Calculated properties

Crystal  Symmetry  Case  Functional  Remark  Result
hexagonal Al3YC3  No. 194  indium substitutional on aluminum (3-fold site), 1 out of 18  r2SCAN meta-GGA  -  unit-cell edge length a 3.445 angstrom; unit-cell edge length c 17.30 angstrom; average distance from the impurity site to the 3 nearest atoms 2.149 angstrom; volume change per atom 1.764 %
triclinic V2Bi4O11  No. 2  arsenic substitutional on bismuth (site 2 of 2), 1 out of 8  HSE06 hybrid DFT  -  unit-cell edge length a 5.757 angstrom; cell parameter along the b axis 5.800 angstrom; unit-cell edge length c 8.200 angstrom; average distance from the impurity site to the 7 nearest atoms 2.603 angstrom; volume change per atom 0.483 %
orthorhombic In3Pd13  No. 38  -  r2SCAN meta-GGA  -  unit-cell edge length a 8.139 angstrom; cell parameter along the b axis 7.596 angstrom; unit-cell edge length c 8.151 angstrom
alpha-copper(II) orthovanadate  -  ruthenium substitutional on vanadium, 1 out of 4  r2SCAN meta-GGA  doubtful  unit-cell edge length a 5.173 angstrom; cell parameter along the b axis 5.360 angstrom; unit-cell edge length c 6.581 angstrom; average distance from the impurity site to the 4 nearest atoms 1.795 angstrom; volume change per atom 1.403 %